Calculated properties

Compound	Case	Method	Remark	Thermochemical reaction threshold ΔE(0 K) [eV]
gas-phase dissociative ionization e⁻ + SiMe2(NiPr2) → SiMe(NiPr2) + CH3⁺ + 2 e⁻	-	ωB97M-V//ωB97X-D3(BJ)	not checked against measurements	11.69
the gas-phase dissociative electron attachment e⁻ + ScH(NHMe)2 → ScH(NHMe)⁻ + NHMe	-	PBE0-D3(BJ)//ωB97X-D3(BJ)	not checked against measurements	3.33
process e⁻ + Al(NCO)₃ → Al(NCO)₂ + NCO⁻ (dissociative attachment, gas phase)	-	CCSD(T)//ωB97X-D3(BJ)	not checked against measurements	1.77
the gas-phase dissociative electron attachment e⁻ + ReO3Me → ReO3⁻ + CH3	-	r²SCAN-D4//ωB97X-D3(BJ)	not checked against measurements	0.16
the gas-phase dissociative ionization e⁻ + AlMe(O2CH) → Al(O2CH) + CH3⁺ + 2 e⁻	-	ωB97M-V//ωB97X-D3(BJ)	not checked against measurements	11.43
the gas-phase dissociative ionization e⁻ + Rh(thd)(CO)2 → Rh(CO)2 + thd⁺ (rearranged) + 2 e⁻	thd: 2,2,6,6-tetramethyl-3,5-heptanedionato	ωB97M-V//ωB97X-D3(BJ)	not checked against measurements	10.25
gas-phase ion-pair formation e⁻ + Si(allyl)H3 → SiH3⁻ + allyl⁺ + e⁻	-	CCSD(T)//ωB97X-D3(BJ)	not checked against measurements	9.78
the gas-phase ion-pair formation e⁻ + Ti(iPr)Cl3 → Ti(iPr)Cl2⁺ + Cl⁻ + e⁻	-	PBE0-D3(BJ)//ωB97X-D3(BJ)	not checked against measurements	8.11
gas-phase dissociative ionization e⁻ + B(allyl)Me2 → B(allyl)Me + CH3⁺ + 2 e⁻	-	ωB97M-V//ωB97X-D3(BJ)	not checked against measurements	13.39
reaction IrH(PF₃)₄(g) + e⁻ → Ir(PF₃)₄⁺(g) + H(g) + 2e⁻	-	r²SCAN-D4//ωB97X-D3(BJ)	not checked against measurements	10.52
electron-impact fragmentation of H₂NO gas into the cation NH₂⁺ and the atomic anion O⁻	-	r²SCAN-D4//ωB97X-D3(BJ)	not checked against measurements	13.51
gas-phase ion-pair formation e⁻ + GeMeF3 → GeMeF2⁺ + F⁻ + e⁻	-	CCSD(T)//ωB97X-D3(BJ)	not checked against measurements	10.54